First-principles data

Within DFT (PBE), PtNa2 in P63/mmc is found to have a volume of 21.7 Å³ per atom.